Fm-3m ScS(100) on Pm-3m Fe4N(100) by r2SCAN+rVV10 -> separation work 2.21 J/m², minimum interfacial distance 2.55 Å, contact potential difference -1.44 eV
LaRh2(110) (Fd-3m)/SrTa2O6(100) (Pnma) by r2SCAN+rVV10 -> minimum interfacial distance 2.19 Å, interfacial dipole energy 0.240 eV
P63/mmc Pr(0001) on P4/mbm Hf3Si2(110) by r2SCAN+rVV10 -> separation work 3.31 J/m², minimum interfacial distance 2.99 Å, contact potential difference -1.07 eV
1L-ZnPS3/1L-PtSe2 by r2SCAN+rVV10 with HSE06 band edges (remark: this method failed a lab check: barrier for holes) -> valence-band offset (PtSe2 minus ZnPS3) 0.979 eV
Cu3ScO6 (Cmmm) by DFT (r2SCAN) -> weight gain in the first step of magnesium uptake 3.7 %
ZrSe3 on HfNBr by HSE06 with r2SCAN's spin-orbit shift -> computed band gap E_g of HfNBr 2.97 eV, computed band gap E_g of ZrSe3 1.22 eV
Er3Si5 on top of AlGaAs2(110) by DFT (r2SCAN) -> energy per unit interface area -0.00480 J/m²
BeS(110) (F-43m) on top of CdP2(010) (Pna2_1) by r2SCAN+rVV10 with HSE06 band edges -> valence-band offset (BeS minus CdP2) -2.23 eV, conduction-band offset (BeS minus CdP2) -0.271 eV
monolayer ZrNCl/Cu(111) interface by r2SCAN+rVV10 with HSE06 band edges (remark: this method failed a lab check: a barrier's change between two contacts, against spectra) -> electron barrier height 0.194 eV, hole barrier height 2.69 eV
VSi2 on top of BP(001) by r2SCAN with HSE06 band edges (remark: this method failed a lab check: a barrier's change between two contacts on one III–V crystal; this method failed a lab check: a barrier's change between two nitrides or other such compounds on Si or Ge) -> electron barrier height 1.10 eV, hole barrier height 0.844 eV
P4/mbm Nb3Si2(100) on Im-3m W(100), fit 2 by r2SCAN+rVV10 -> separation work 5.11 J/m², minimum interfacial distance 2.42 Å, contact potential difference -0.0567 eV
Cu(100) (Fm-3m)/SrTe(100) (Fm-3m) by r2SCAN+rVV10 -> minimum interfacial distance 2.67 Å, interfacial dipole energy 1.58 eV